Crystal, Symmetry, System, Theory, Remark, Result
a Si dangling bond (backed by three C) near the interface of SiO2 on the polar faces of 4H-SiC, -, "0.8 Å into the 4H-SiC from interface 1, the Si face, (0001), of 4H-SiC against SiO2, total charge 0, reaction: Si• + HCl → Si-Cl + H", LC-ωPBE, "one path at one site in one model; the released atom ends up bonded, not free; an end point may not be fully relaxed; the reactants have a lower arrangement; not checked against measurements", forward barrier 1.64 eV; reaction energy (final less initial state) -1.23 eV
wurtzite AlN, No. 186, "phosphorus substitutional on nitrogen (P_N), ground-state structure at each charge state q", r2SCAN meta-GGA, not checked against measurements, "relaxation volume (charge +2, Fermi level at the valence band top) 14.3 Å³; relaxation volume (charge +2, Fermi level at the conduction band bottom) 27.8 Å³; slope of the formation energy with tensile biaxial strain in the (001) plane (charge +2, Fermi level at the valence band top) -193 meV/%; slope of the formation energy with tensile strain under uniaxial stress along [100] (charge +2, Fermi level at the valence band top, minimum over orientations) -100 meV/%; slope of the formation energy with tensile strain under uniaxial stress along [100] (charge +2, Fermi level at the valence band top, maximum over orientations) -53 meV/%"
"Cd-doped GaN (P63mc, 1.39% of Ga sites substituted, 6.1×10²⁰ cm⁻³)", -, "periodically repeated neutral dopants, lattice constants fixed at the undoped r2SCAN values, no SOC", TASK on r2SCAN geometries, not checked against measurements; its carriers are neither clearly free nor bound; the valence band edge is ill-defined, shift on doping of the lowest level into which the valence band edge splits (minority spin) -0.138 eV; spectral weight of the lowest level into which the valence band edge splits (minority spin) 34 %; shift on doping of the second-lowest level into which the valence band edge splits (minority spin) 0.154 eV; spectral weight of the second-lowest level into which the valence band edge splits (minority spin) 62 %
gas-phase ion-pair formation e⁻ + HfF2(NMe2) → HfF2⁺ + NMe2⁻ + e⁻, -, -, r2SCAN-D4//ωB97X-D3(BJ), not checked against measurements, thermochemical threshold energy at 0 K 11.12 eV